Q: What does HSE06 hybrid DFT give for As at the O position in ordered Hf0.5Zr0.5O2 (space group No. 4) (an ordered alloy, on the 2a site with 2 Zr + 1 Hf + 1 O neighbours at a mean 2.21 Å, with the pure elements as reservoirs) (remark: not checked against measurements)?
A: The formation energy E_f of the defect with charge -1 for a Fermi level at the top of the valence band is 12.56 eV.

Q: What does PW6B95-D3(BJ)//ωB97X-D3(BJ) give for the reactant complex of the gas-phase abstraction Ir(MeCp)(chd) + NH2 → Ir(cyclo[C(CH2)CHCHCHCH])(chd) + NH3 (doublet; chd: 1,3-cyclohexadiene) (remark: not checked against measurements)?
A: The relative enthalpy at 298 K (vs. separated reactants) is -9.2 kJ mol⁻¹.

Q: What does optB88-vdW//r2SCAN+rVV10 give for an inhibitor layer of 1-octanethiol (bound by OctSH → C8H17S* + ½ H2) on pristine Cu(111) (1.48 nm² cell) (remark: r2SCAN+rVV10 missed its lab check on layers' densities and losses)?
A: The differential adsorption reaction energy per molecule, 0 → 0.7 molecules/nm² (negative = exothermic) is -1.74 eV, the differential adsorption reaction energy per molecule, 0.7 → 1.3 molecules/nm² (negative = exothermic) is -1.98 eV, the differential adsorption reaction energy per molecule, 1.3 → 2 molecules/nm² (negative = exothermic) is -1.97 eV, the differential adsorption reaction energy per molecule, 2 → 2.7 molecules/nm² (negative = exothermic) is -1.61 eV, the differential adsorption reaction energy per molecule, 2.7 → 3.4 molecules/nm² (negative = exothermic) is -1.86 eV and the differential adsorption reaction energy per molecule, 3.4 → 4 molecules/nm² (negative = exothermic) is -2.25 eV.

Q: What does r2SCAN meta-GGA give for an O atom (bonded to 2 In, 1 Ga and 1 Zn; 3.62 Å from the defect) at an O vacancy holding two H (charge 0; as two H on metals; the missing O was bonded to 2 In, 1 Ga and 1 Zn; nearest metals In at 1.8 Å, Ga at 2.1 Å, Zn at 2.4 Å, In at 2.4 Å and In at 3.4 Å) in a-In–Ga–Zn–O with cation ratio In:Ga:Zn = 2:3:1 (remark: not checked against measurements; a learned potential made the glass; with the core hole its sign may differ)?
A: The O 1s binding energy shift in the initial-state approximation, relative to the O mean in the pristine film is 0.37 eV and the initial-state O 1s core-level shift (CLS) from the same atom's binding energy in the pristine structure is 0.03 eV.

Q: What does rev-vdW-DF2 give for the reaction NBN* → BN* + N* on Rh(111) (remark: this method missed its lab check)?
A: The forward activation barrier from the adsorbed reactant is 1.07 eV.

Task: estimate the PBE0-D3(BJ)/SMD//B3LYP-D4 with no outer waters result for the aqueous equilibrium [SiO(OH)3]⁻ + C6H5NO2 ⇌ [Si(C6H4NO2)(OH)4]⁻ (ligand, in any protonation state: picolinate) (remark: not checked against measurements, and ωB97M-V/SMD's mean absolute error on binding constants is 8.1 log units).
Answer: log K at 25 °C -3.0

Task: estimate the r2SCAN meta-GGA result for missing O atom near the interface of amorphous HfO2 with amorphous InGaZn4O7 (6.6 Å into the amorphous InGaZn4O7 from interface 2, at a site bonded to 1 Ga + 1 In + 2 Zn) (remark: one site in one model; a metastable level in HSE06; the glass itself may hold the carrier; the same calculation in HSE06 missed its lab check).
Answer: (+1/0) charge transition level above the VBM of amorphous InGaZn4O7 1.08 eV

Task: estimate the optB86b-vdW on r2SCAN geometries result for W migration by the vacancy mechanism in Ta2AlC (space group P63/mmc) (on Al's site, paired with a vacancy of Al) (remark: the same calculation in r2SCAN missed its lab check).
Answer: activation energy for diffusion with a frozen-in vacancy concentration 1.37 eV